Computed values

| crystal | space group | functional | strongest infrared line [cm-1] | strongest infrared line's intensity [km/mol] | total infrared intensity [km/mol] | highest polar longitudinal frequency [cm-1] |
|---|---|---|---|---|---|---|
| CsPdCl3 | Ibam, No. 72 | r²SCAN+rVV10 and r²SCAN | 329 | 101 | 306 | 349 |